{"formula": "O12 V2 Y5", "sg": "C2/m", "xc": "r2SCAN+U", "E(VB) − E(VB−1) in the spin channel of the valence-band maximum [eV]": 0.92}
{"formula": "Cr4 Ga3 N3 Y2", "sg": "C2/c", "xc": "DFT (r2SCAN)", "E(VB) − E(VB−1) in the spin channel of the valence-band maximum [eV]": 0.06}
{"formula": "Fe1 Lu1 O6 Te1", "sg": "P-31c", "xc": "r2SCAN+U", "E(VB) − E(VB−1) in the spin channel of the valence-band maximum [eV]": 0.00}
{"formula": "Ba2 Cl1 Cu2 O8 Pb2 Ta1", "sg": "P4/mmm", "xc": "DFT (r2SCAN)", "E(VB) − E(VB−1) in the spin channel of the valence-band maximum [eV]": 0.00}
{"formula": "Bi1 Ir2 O6", "sg": "P-31m", "xc": "DFT (r2SCAN)", "E(VB) − E(VB−1) in the spin channel of the valence-band maximum [eV]": 0.11}
{"formula": "Fe1 Mo1 O7 Sr3", "sg": "I4mm", "xc": "r2SCAN+U", "E(VB) − E(VB−1) in the spin channel of the valence-band maximum [eV]": 1.07}
{"formula": "Cr1 H5 K2", "sg": "P4/mmm", "xc": "DFT (r2SCAN)", "E(VB) − E(VB−1) in the spin channel of the valence-band maximum [eV]": 0.07}
{"formula": "Ca3 O7 V2", "sg": "Cm", "xc": "r2SCAN+U", "E(VB) − E(VB−1) in the spin channel of the valence-band maximum [eV]": 0.18}
{"formula": "Fe1 I6 Rh1", "sg": "P-31m", "xc": "r2SCAN+U+rVV10", "E(VB) − E(VB−1) in the spin channel of the valence-band maximum [eV]": 0.00}
{"formula": "Ag2 F4 K1", "sg": "C2/c", "xc": "DFT (r2SCAN)", "E(VB) − E(VB−1) in the spin channel of the valence-band maximum [eV]": 0.00}
{"formula": "Cr1 Li3 Pu2 S6", "sg": "C2/m", "xc": "DFT (r2SCAN)", "E(VB) − E(VB−1) in the spin channel of the valence-band maximum [eV]": 0.03}
{"formula": "FrCoF4", "sg": "P-1", "xc": "r2SCAN+U", "E(VB) − E(VB−1) in the spin channel of the valence-band maximum [eV]": 0.02}
{"formula": "Mg30CoFeO32", "sg": "P4/mmm", "xc": "r2SCAN+U", "E(VB) − E(VB−1) in the spin channel of the valence-band maximum [eV]": 1.20, "ΔE to VB top of opposite spin [eV]": 0.99}
{"formula": "As1 Rh1 V1", "sg": "Pnma", "xc": "DFT (r2SCAN)", "E(VB) − E(VB−1) in the spin channel of the valence-band maximum [eV]": 0.24}
{"formula": "K3 Mg2 Np1 S6", "sg": "C2/m", "xc": "DFT (r2SCAN)", "E(VB) − E(VB−1) in the spin channel of the valence-band maximum [eV]": 0.12}
{"formula": "Cl2 F4 Tc1 Tl2", "sg": "C2/m", "xc": "DFT (r2SCAN)", "E(VB) − E(VB−1) in the spin channel of the valence-band maximum [eV]": 0.07}
{"formula": "Nb1 O4 W1", "sg": "Cmmm", "xc": "r2SCAN+U", "E(VB) − E(VB−1) in the spin channel of the valence-band maximum [eV]": 0.28}
{"formula": "Cl4 Cs1 K1 Mn1", "sg": "P21/m", "xc": "r2SCAN+U+rVV10", "E(VB) − E(VB−1) in the spin channel of the valence-band maximum [eV]": 0.15}
{"formula": "Cr1 Ge1 La1 O5", "sg": "Pbam", "xc": "r2SCAN+U", "E(VB) − E(VB−1) in the spin channel of the valence-band maximum [eV]": 0.00}
{"formula": "Cl5 Cs3 Ni1", "sg": "P-1", "xc": "r2SCAN+U+rVV10", "E(VB) − E(VB−1) in the spin channel of the valence-band maximum [eV]": 0.00}
{"formula": "Cu2TcI6", "sg": "R-3", "xc": "r2SCAN+rVV10", "E(VB) − E(VB−1) in the spin channel of the valence-band maximum [eV]": 0.00}
{"formula": "Ce1 Cl6 In1 Sr1", "sg": "P-31c", "xc": "r2SCAN+U", "E(VB) − E(VB−1) in the spin channel of the valence-band maximum [eV]": 0.00, "ΔE to VB top of opposite spin [eV]": 0.64}
{"formula": "Ba2Fe3HP6O22", "sg": "P-1", "xc": "r2SCAN+U", "E(VB) − E(VB−1) in the spin channel of the valence-band maximum [eV]": 0.02}
{"formula": "Ag1 F6 Ir1 Ni1", "sg": "P-31c", "xc": "r2SCAN+U", "E(VB) − E(VB−1) in the spin channel of the valence-band maximum [eV]": 0.00}